{"formula": "Pt4PdZn5", "sg": "P4/mmm", "case": "(110) surface, 8.0 Å film", "xc": "HISS", "computed band gap E_g [eV]": 0.0}
{"formula": "Ag2TeI4", "sg": "I4/m, no. 87", "xc": "HSE06", "computed band gap E_g [eV]": 2.5}
{"formula": "Ga5NAs4", "sg": "Imm2", "xc": "LDA", "computed band gap E_g [eV]": 0.0}
{"formula": "YbBr2", "sg": "Pbcn", "xc": "TM", "remark": "4f levels left out", "computed band gap E_g [eV]": 4.4}
{"formula": "ScNbP", "sg": "Pnma, no. 62", "case": "(010) slab, film 7.1 angstroms in thickness", "xc": "PBEsol", "computed band gap E_g [eV]": 0.0}
{"formula": "Sc4FeCo3", "sg": "I4/mmm", "xc": "HISS", "computed band gap E_g [eV]": 0.0}
{"formula": "lithium azide (LiN3)", "sg": "C2/m", "case": "(010) surface, 8.2 Å film", "xc": "r²SCAN+rVV10", "computed band gap E_g [eV]": 4.2}
{"formula": "PdTl2Cl6", "sg": "Fm-3m, no. 225", "case": "(110) slab, film 13.7 angstroms in thickness", "xc": "HSE03", "computed band gap E_g [eV]": 2.2}
{"formula": "ScAgSnS3", "sg": "Cmcm, no. 63", "case": "(010) slab, film 6.8 angstroms in thickness", "xc": "HSE06", "computed band gap E_g [eV]": 2.5}
{"formula": "Bi4Te4SO", "sg": "P2/m, no. 10", "xc": "r²SCAN+D3(BJ)", "computed band gap E_g [eV]": 0.6}
{"formula": "K2Li2SnTe4", "sg": "Fmm2", "case": "(110) surface, 17.3 Å film", "xc": "HSE06", "computed band gap E_g [eV]": 1.9}
{"formula": "Rb3CrF6", "sg": "Fm-3m", "xc": "DD-RSH-CAM", "computed band gap E_g [eV]": 11.4}
{"formula": "Sc3Ta2NbC6", "sg": "C2/m, no. 12", "case": "(010) slab, film 14.3 angstroms in thickness", "xc": "r2SCAN", "computed band gap E_g [eV]": 0.0}
{"formula": "LaZn2As2", "case": "film, in (10-11) orientation,, ~10 Å thick, indexed on the ordered crystal's axes", "xc": "HSEsol+SOC", "computed band gap E_g [eV]": 0.0}
{"formula": "cubic CaZrF6", "sg": "Fm-3m", "case": "(001) surface, 12.8 Å film", "xc": "HSE03", "computed band gap E_g [eV]": 8.6}
{"formula": "CdGa2HfO6", "sg": "P-3m1, no. 164", "xc": "HSEsol", "computed band gap E_g [eV]": 2.6}
{"formula": "SrRu2SiP", "sg": "I4mm, no. 107", "case": "(100) slab, film 4.1 angstroms in thickness", "xc": "optB86b-vdW", "computed band gap E_g [eV]": 0.0}
{"formula": "Hg2Zn3Se3Te2", "sg": "Cm, no. 8", "xc": "r²SCAN+D3(BJ)-ATM", "computed band gap E_g [eV]": 0.4}
{"formula": "CsBaIrH6", "sg": "F-43m", "case": "(110) surface, 11.7 Å film", "xc": "r2SCAN", "computed band gap E_g [eV]": 3.0}
{"formula": "Sc3Rh", "sg": "Pnma, no. 62", "case": "(010) slab, film 12.6 angstroms in thickness", "xc": "r²SCAN+SOC", "computed band gap E_g [eV]": 0.0, "experiment": "bulk Sc3Rh (phase not stated): band gap 0 eV (a metal, no gap)"}
{"formula": "RbInS2", "sg": "R-3m, no. 166", "xc": "GW (G₀W₀@r²SCAN)", "computed band gap E_g [eV]": 3.1}
{"formula": "Zr6Cu2PN", "sg": "C2/m, no. 12", "xc": "PBEsol", "computed band gap E_g [eV]": 0.0}
{"formula": "ScZr2Co", "sg": "Pnma", "case": "(100) surface, 6.2 Å film", "xc": "HSE06", "computed band gap E_g [eV]": 0.0}
{"formula": "InAl2P2As", "sg": "Cm, no. 8", "case": "(010) slab, film 4.0 angstroms in thickness", "xc": "MVS", "computed band gap E_g [eV]": 2.8}
{"formula": "ZrIBr", "sg": "Cm, no. 8", "xc": "HSE06+D3(BJ)", "computed band gap E_g [eV]": 0.8}
{"formula": "BeZnS2", "case": "film, in (11-20) orientation,, ~7 Å slab cut parallel to the {110} planes of the cubic parent structure", "xc": "HSE06", "computed band gap E_g [eV]": 4.2}
{"formula": "KYTe2", "sg": "R-3m, no. 166", "case": "(10-10) slab, film 12.8 angstroms in thickness", "xc": "PBEsol", "computed band gap E_g [eV]": 0.0}
{"formula": "BaLaNO", "sg": "Pca21, no. 29", "xc": "vdW-DF-cx", "computed band gap E_g [eV]": 1.0}
{"formula": "Ir8Rh2Co", "sg": "C2/m, no. 12", "case": "(001) slab, film 5.8 angstroms in thickness", "xc": "r²SCAN+rVV10", "computed band gap E_g [eV]": 0.0}
{"formula": "AgAuCuGa2", "sg": "Fmm2", "xc": "HSE06", "computed band gap E_g [eV]": 0.0}
{"formula": "MgCdZnS3", "sg": "P63mc, no. 186", "xc": "HSE03", "computed band gap E_g [eV]": 2.6}
{"formula": "Ti5WRu4", "sg": "P4/mmm, no. 123", "xc": "PBEsol", "computed band gap E_g [eV]": 0.0}